Task: estimate the AM05 result for zinc-blende CdSe (F-43m) (+2.4% biaxial strain in the (110) plane, other dimensions held).
Answer: hole mass (harmonic mean over directions) 0.139 m_e, energy relative to the unstrained cell 10.64 meV/atom and mean in-plane stress, positive in tension 2.419 GPa
As measured, unstrained CdSe (P63mc) has a hole mass of 0.6 m_e (density-of-states).